Calculated properties

* amorphous InGaZnO4 quenched at 3 K/ps, O atom (bonded to 2 In, 1 Ga and 1 Zn at 1.95 to 2.37 Å), defect-free, quenched sample 1: HSE06 on r2SCAN geometries (remark: such values missed their lab check; a learned potential made the glass) ¹⁷O C_Q 1.63 MHz